Calculated properties

We ran ωB97M-V//r2SCAN+rVV10 with a CCSD(T) cluster correction on the etch step (*O)Si(CH3)3 + COF2(g) → (*O)SiF(CH3)2 + CH3(COF)(g) (COF2 replacing CH3) on α-cristobalite SiO2(101) with 2.4 OSiMe3 and 2.4 OH per nm² (1.63 nm² cell) (remark: r2SCAN+rVV10 missed its lab check on barriers; the saddle may be that of another motion) and found that its activation barrier (from the adsorbed state) is 1.89 eV, its transition-state energy (relative to the separated reactants) is 1.53 eV, its reverse barrier (from the adsorbed products) is 4.17 eV and its overall barrier (largest rise from any state to a later one, desorption included) is 1.89 eV.